Within HSE06@PBE, a 2D form of Hf$_{4}$P$_{2}$TeSe$_{3}$Cl$_{2}$ (remark: doubtful: the step to a band edge, which was taken from another method's bands, may not hold here) is found to have a calculated smallest direct gap of 0.309 eV.